Calculated properties

Calculations on the aqueous reaction HF + Zn(OH)(SeH)(H2O)2 → ZnF(OH)(H2O)2 + SeH2 (undissociated molecules at 1 mol/L in pure water, no explicit solvent) with ωB97M-V/C-PCM//B3LYP-D4 (remark: checked against only a few measurements) yield a free energy of reaction ΔG_r (T = 25 °C) of 14.7 kJ/mol.

Calculations on HCl + Si(OH)3(OSc(OH)2(H2O)) → Si(OH)4 + ScCl(OH)2(H2O) (in water) (1 mol dm⁻³ in pure water, undissociated forms, no explicit solvent) with LC-ωPBE-D3(BJ)/SMD//B3LYP-D4 (remark: checked against only a few measurements) yield a free energy of reaction ΔG_r (T = 25 °C) of -49.2 kJ/mol.

With DLPNO-CCSD(T)/CBS//B3LYP-D4 plus ωB97M-V/SMD solvation, we obtain for the process HOCl + SiH(SiH3)(OSiH3)2 → HCl + SiH(OSiH3)3 in the aqueous phase (1 mol dm⁻³ in pure water, undissociated forms, no explicit solvent) (remark: checked against only a few measurements) a free energy of reaction ΔG_r (T = 25 °C) of -471.4 kJ/mol.

Calculations on the reaction H2O2 + Al(OH)2(OAlCl2(H2O))(H2O) → AlCl2(OOH)(H2O) + Al(OH)3(H2O) in water (1 mol dm⁻³ in pure water, undissociated forms, no explicit solvent) with ωB97M-V/C-PCM//B3LYP-D4 (remark: checked against only a few measurements) yield a free energy of reaction ΔG_r (T = 25 °C) of 67.3 kJ/mol.

Calculations on the reaction HF + Sc(OH)2(NHScF(OH)(H2O))(H2O) → Sc(OH)2(NH2)(H2O) + ScF2(OH)(H2O) in water (1 mol dm⁻³ in pure water, undissociated forms, no explicit solvent) with r2SCAN-D4/SMD//B3LYP-D4 (remark: checked against only a few measurements; the continuum hydrates HF too weakly) yield a free energy of reaction ΔG_r (T = 25 °C) of -116.9 kJ/mol.

With r2SCAN-D4/SMD//B3LYP-D4, we obtain for the process Br2 + AlCl2(AsH2)(H2O) → AsH2Br + AlBrCl2(H2O) in the aqueous phase (1 mol dm⁻³ in pure water, undissociated forms, no explicit solvent) (remark: checked against only a few measurements) a free energy of reaction ΔG_r (T = 25 °C) of -249.0 kJ/mol.

With PBE0-D3(BJ)/SMD//B3LYP-D4, we obtain for the reaction HF + Ga(OH)2(NHGaF(OH)(H2O))(H2O) → Ga(OH)2(NH2)(H2O) + GaF2(OH)(H2O) in water (1 mol dm⁻³ in pure water, undissociated forms, no explicit solvent) (remark: checked against only a few measurements; the continuum hydrates HF too weakly) a free energy of reaction ΔG_r (T = 25 °C) of -31.8 kJ/mol.

Calculations on the process HBr + Zn(OH)(SeH)(H2O)2 → ZnBr(OH)(H2O)2 + SeH2 in the aqueous phase (1 mol dm⁻³ in pure water, undissociated forms, no explicit solvent) with ωB97M-V/SMD//B3LYP-D4 (remark: checked against only a few measurements) yield a free energy of reaction ΔG_r (T = 25 °C) of -57.0 kJ/mol and an electronic energy difference ΔE_el (products minus reactants) of -56.6 kJ/mol.

Calculations on the aqueous reaction HF + Ti(OH)3(NHTiF3) → TiF4 + Ti(OH)3(NH2) (undissociated molecules at 1 mol/L in pure water, no explicit solvent) with ωB97M-V/SMD//B3LYP-D4 (remark: checked against only a few measurements; the continuum hydrates HF too weakly) yield a free energy of reaction ΔG_r (T = 25 °C) of -110.4 kJ/mol and an electronic energy difference ΔE_el (products minus reactants) of -115.9 kJ/mol.

With ωB97M-V/SMD//B3LYP-D4, we obtain for H2O + Ti(OH)3(OTiF2(OH)) → TiF2(OH)2 + Ti(OH)4 (in water) (1 mol dm⁻³ in pure water, undissociated forms, no explicit solvent) (remark: checked against only a few measurements) a free energy of reaction ΔG_r (T = 25 °C) of 10.7 kJ/mol and an electronic energy difference ΔE_el (products minus reactants) of 45.4 kJ/mol.

Calculations on NH3 + Hf(OH)3(OHf(OH)3) → Hf(OH)3(NH2) + Hf(OH)4 (in water) (1 mol dm⁻³ in pure water, undissociated forms, no explicit solvent) with r2SCAN-D4/SMD//B3LYP-D4 (remark: checked against only a few measurements) yield a free energy of reaction ΔG_r (T = 25 °C) of 79.5 kJ/mol.

Calculations on the aqueous reaction H2O2 + Ti(OH)3(NHTiF3) → TiF3(OOH) + Ti(OH)3(NH2) (undissociated molecules at 1 mol/L in pure water, no explicit solvent) with ωB97M-V/SMD//B3LYP-D4 (remark: checked against only a few measurements) yield a free energy of reaction ΔG_r (T = 25 °C) of -83.3 kJ/mol and an electronic energy difference ΔE_el (products minus reactants) of -94.9 kJ/mol.

With LC-ωPBE-D3(BJ)/SMD//B3LYP-D4, we obtain for the aqueous reaction H2O + TiF3(OSi(OH)3) → Si(OH)4 + TiF3(OH) (undissociated molecules at 1 mol/L in pure water, no explicit solvent) (remark: checked against only a few measurements) a free energy of reaction ΔG_r (T = 25 °C) of 1.3 kJ/mol.

With DLPNO-CCSD(T)/CBS//B3LYP-D4 plus ωB97M-V/SMD solvation, we obtain for the aqueous reaction Si(NH2)2(OSiH3)(NHSiH3) + H2O2 → SiH3(NH2) + Si(NH2)2(OOH)(OSiH3) (undissociated molecules at 1 mol/L in pure water, no explicit solvent) (remark: checked against only a few measurements) a free energy of reaction ΔG_r (T = 25 °C) of -19.2 kJ/mol.

Calculations on the process H2O2 + Si(OH)3(OBF2) → BF2(OOH) + Si(OH)4 in the aqueous phase (1 mol dm⁻³ in pure water, undissociated forms, no explicit solvent) with ωB97M-V/C-PCM//B3LYP-D4 (remark: checked against only a few measurements) yield a free energy of reaction ΔG_r (T = 25 °C) of 13.9 kJ/mol.

Calculations on the process SiF3(CH2SiH3) + NH2OH → SiH3(CH3) + SiF3(ONH2) in the aqueous phase (1 mol dm⁻³ in pure water, undissociated forms, no explicit solvent) with LC-ωPBE-D3(BJ)/SMD//B3LYP-D4 (remark: checked against only a few measurements) yield a free energy of reaction ΔG_r (T = 25 °C) of -54.2 kJ/mol.

Calculations on the aqueous reaction Si(CH3)2(OSiH3)(CH=CH2) + H2O → Si(OH)(CH3)2(CH=CH2) + SiH3(OH) (1 mol dm⁻³ in pure water, undissociated forms, no explicit solvent) with LC-ωPBE-D3(BJ)/SMD//B3LYP-D4 (remark: checked against only a few measurements) yield a free energy of reaction ΔG_r (T = 25 °C) of 11.2 kJ/mol.

With PBE0-D3(BJ)/SMD//B3LYP-D4, we obtain for the aqueous reaction HOCl + SiH(OH)(GeH3)2 → HCl + SiH(OH)(GeH3)(OGeH3) (undissociated molecules at 1 mol/L in pure water, no explicit solvent) (remark: checked against only a few measurements) a free energy of reaction ΔG_r (T = 25 °C) of -349.8 kJ/mol.

With DLPNO-CCSD(T)/CBS//B3LYP-D4 plus ωB97M-V/SMD solvation, we obtain for the aqueous reaction C2H8O2Si2 (SMILES C[Si]1(C)O[SiH2]O1) + H3PO4 → Si(CH3)2(OSiH2OH)(OP(O)(OH)2) (1 mol dm⁻³ in pure water, undissociated forms, no explicit solvent) (remark: checked against only a few measurements) a free energy of reaction ΔG_r (T = 25 °C) of -88.6 kJ/mol.

Calculations on the process Br2 + Cd(OH)(SH)(H2O)2 → SHBr + CdBr(OH)(H2O)2 in the aqueous phase (1 mol dm⁻³ in pure water, undissociated forms, no explicit solvent) with LC-ωPBE-D3(BJ)/SMD//B3LYP-D4 (remark: checked against only a few measurements) yield a free energy of reaction ΔG_r (T = 25 °C) of -95.5 kJ/mol.

Calculations on the process H2O + Al(OH)2(AsH2)(H2O) → AsH3 + Al(OH)3(H2O) in the aqueous phase (1 mol dm⁻³ in pure water, undissociated forms, no explicit solvent) with LC-ωPBE-D3(BJ)/SMD//B3LYP-D4 (remark: checked against only a few measurements) yield a free energy of reaction ΔG_r (T = 25 °C) of -78.1 kJ/mol.

Calculations on the aqueous reaction H2O + In(OH)2(OInCl2(H2O))(H2O) → InCl2(OH)(H2O) + In(OH)3(H2O) (undissociated molecules at 1 mol/L in pure water, no explicit solvent) with ωB97M-V/SMD//B3LYP-D4 (remark: checked against only a few measurements) yield a free energy of reaction ΔG_r (T = 25 °C) of 41.2 kJ/mol and an electronic energy difference ΔE_el (products minus reactants) of 71.7 kJ/mol.

With ωB97M-V/C-PCM//B3LYP-D4, we obtain for the aqueous reaction S(O)2(OH)(OOH) + GeH(GeH3)3 → H2SO4 + Ge(OH)(GeH3)3 (undissociated molecules at 1 mol/L in pure water, no explicit solvent) (remark: checked against only a few measurements) a free energy of reaction ΔG_r (T = 25 °C) of -361.0 kJ/mol.